DFT results

Crystal  Symmetry  Method  Cell volume per atom [Å³ per atom]
GaBP2  P-4m2  PET-OMAD-S (machine-learned potential)  15